First-principles data

1. bct In(110) contact on cubic SrS(100): r2SCAN+rVV10 with HSE06 band edges (remark: this method failed a lab check: a barrier's change between two metals on one substrate) Schottky barrier to the conduction band 1.25 eV, Schottky barrier to the valence band 2.17 eV
2. Cu(110)/1L-TiS3: r2SCAN+rVV10 with HSE06 band edges (remark: the sheet didn't stay whole; this method failed a lab check: a barrier's change between two contacts, against spectra) Schottky barrier to the conduction band 0.481 eV, Schottky barrier to the valence band 0.634 eV